Au2Cu [P-3m1] / AM05 / density of states within about 0.4 eV of the Fermi energy: 0.263 states/eV per atom